DFT results

* Ru(CH3NC(CH3)NCH2) adsorbed on Ru(10-11): rev-vdW-DF2 net Bader charge on the adsorbate -0.38 e, work function change on adsorption (one adsorbate per 0.93 nm²) -1.53 eV, highest harmonic wavenumber of the adsorbate 3047 cm-1
* atomic Cl adsorbed on Mo(321) precovered with 23.4 B per nm², 1.11 nm² cell: rev-vdW-DF2 (remark: the surface itself rearranges; the layer rearranges into a lower form than its reference) net Bader charge on the adsorbate -0.67 e, work function change on adsorption 0.19 eV, highest harmonic wavenumber of the adsorbate 394 cm-1